Q: What does HISS give for substitutional yttrium in cubic diamond (C) (net magnetization 1 μB (q = 0), 0 μB (q = -1)) (remark: this method missed its lab check)?
A: The transition level ε(0/-) measured from the VBM is 2.68 eV and the transition level ε(0/-) measured down from the CBM is 3.34 eV.

Task: estimate the DFT-r2SCAN result for Cu on Al's site in zinc-blende AlAs in F-43m (in its lowest form at each charge) (remark: not checked against measurements).
Answer: transition level ε(-/2-) measured from the VBM 0.97 eV, pressure coefficient of ε(-1/-2) − E_V 8 meV/GPa and linear pressure coefficient of E_CBM − ε(-1/-2) -28 meV/GPa

Q: What does r2SCAN+rVV10 + SOC give for F_S point defect in unsupported puckered 2D SnS (remark: such values missed their lab check)?
A: The transition level ε(-/2-) measured from the VBM is 2.26 eV, the transition level ε(-/2-) measured down from the CBM is -0.48 eV, the (-1/-2) transition level referenced to vacuum is -2.70 eV, the transition level ε(+/-) measured from the VBM is 1.29 eV, the transition level ε(+/-) measured down from the CBM is 0.49 eV and the (+1/-1) transition level referenced to vacuum is -3.67 eV.

Q: What does DFT-r2SCAN give for scandium at the hafnium position next to nitrogen at the oxygen position in ferroelectric orthorhombic HfO2 (lowest-energy structure taken separately for each charge) (remark: its two charges lie on unlike sites or axes; not checked against measurements)?
A: The transition level ε(2+/+) measured from the VBM is 1.00 eV, the pressure coefficient of ε(+2/+1) − E_V is 4 meV/GPa and the linear pressure coefficient of E_CBM − ε(+2/+1) is 7 meV/GPa.

Task: estimate the DD-r2SCAN result for antimony at the silicon position in Si2N2O in #36 (total spin moment of 1 μB in the -2 charge state and 0 μB in the -3 charge state, with a metastable structure in the -2 charge state) (remark: one charge is never the lowest (negative U); the same atoms are lower as another defect).
Answer: transition level ε(2-/3-) measured from the VBM 6.22 eV and transition level ε(2-/3-) measured down from the CBM 1.83 eV

Task: estimate the DFT-HSE06 result for arsenic at the oxygen position in WO3 in #14 (site 4e (2 × W, mean bond length 1.91 Å)) (remark: a lower state may be missing; an unsure finite-size correction; the host's gap is unsure; not checked against measurements).
Answer: transition level ε(7+/5+) measured from the VBM 1.62 eV and transition level ε(7+/5+) measured down from the CBM 1.54 eV

Q: What does HISS give for Mg on Ti's site in anatase TiO2 in I41/amd (net spin 1 μB at charge -1 and 0 μB at charge -2) (remark: one charge is never the lowest (negative U); this method missed its lab check)?
A: The transition level ε(-/2-) measured from the VBM is 1.57 eV and the transition level ε(-/2-) measured down from the CBM is 2.89 eV.

Q: What does DD-r2SCAN give for Ag on Hf's site in HfZrO4 in Pc (net spin 1 μB at charge -2 and 0 μB at charge -3)?
A: The transition level ε(2-/3-) measured from the VBM is 3.16 eV and the transition level ε(2-/3-) measured down from the CBM is 3.17 eV.

Task: estimate the r2SCAN+rVV10 with HSE06 band edges result for Co on Mo's site in 2H-MoTe2 in P63/mmc (remark: less sure for a partly filled d or f shell; this method missed its lab check).
Answer: transition level ε(+/0) measured from the VBM 0.36 eV, transition level ε(+/0) measured down from the CBM 0.83 eV, transition level ε(0/-) measured from the VBM 0.81 eV and transition level ε(0/-) measured down from the CBM 0.38 eV

In the lab, Ge (Fd-3m) shows a defect level above the valence band of 0.13 eV (for Ag, acceptor, first of three levels).
Task: estimate the DD-r2SCAN result for Ag on Ge's site in diamond-cubic Ge in Fd-3m (in its lowest form at each charge) (remark: the spin is unsure).
Answer: transition level ε(0/-) measured from the VBM 0.29 eV, pressure coefficient of ε(0/-1) − E_V -4 meV/GPa and linear pressure coefficient of E_CBM − ε(0/-1) 53 meV/GPa

Q: What does DFT-r2SCAN give for tungsten at the aluminum position in corundum (Al2O3) (net magnetization 3 μB (q = 0), 2 μB (q = -1)) (remark: a lower state was found; this method missed its lab check)?
A: The transition level ε(0/-) measured from the VBM is 6.36 eV and the transition level ε(0/-) measured down from the CBM is 0.79 eV.

Task: estimate the DFT-HSE06 result for interstitial carbon next to magnesium at the silicon position in 4H-SiC in #186 (Si site with quasi-cubic stacking, spin magnetic moments of 1 μB in the +1 charge state and 0 μB in the 0 charge state, with the +1 state in a metastable atomic configuration).
Answer: transition level ε(+/0) measured from the VBM 0.23 eV and transition level ε(+/0) measured down from the CBM 2.91 eV

Task: estimate the DD-r2SCAN result for a tantalum interstitial in GaN (total spin moment of 1 μB in the +2 charge state and 0 μB in the +1 charge state, with a metastable structure in the +1 charge state) (remark: the same atoms are lower as another defect; a lower electronic state was found).
Answer: transition level ε(2+/+) measured from the VBM 3.44 eV and transition level ε(2+/+) measured down from the CBM 0.25 eV

Task: estimate the DFT-HSE06 result for aluminum at the lead position in PbZrO3 in #55 (4h Wyckoff site, 8 O neighbours, mean distance 2.73 Å) (remark: the host's gap is unsure; not checked against measurements).
Answer: transition level ε(+/-) measured from the VBM 3.27 eV and transition level ε(+/-) measured down from the CBM 0.65 eV

Q: What does rev-vdW-DF2 give for Sn_W–H_ad defect pair in a free-standing trigonal-prismatic (2H) WS2 monolayer (remark: the same atoms are lower as another defect; such values missed their lab check)?
A: The transition level ε(+/0) measured from the VBM is 0.06 eV, the transition level ε(+/0) measured down from the CBM is 1.81 eV, the (+1/0) transition level referenced to vacuum is -5.87 eV, the transition level ε(0/-) measured from the VBM is 0.96 eV, the transition level ε(0/-) measured down from the CBM is 0.91 eV and the (0/-1) transition level referenced to vacuum is -4.97 eV.

Task: estimate the G0W0 from r2SCAN + r2SCAN relaxation energies result for zirconium at the silicon position in Si2CN4 in #41 (remark: less sure for a partly filled d or f shell; may be too deep; the carriers may be the host's own; a charge may not be stable; the host's gap may be too narrow; not converged with the cell's size; not checked against measurements).
Answer: transition level ε(0/2-) measured from the VBM 5.23 eV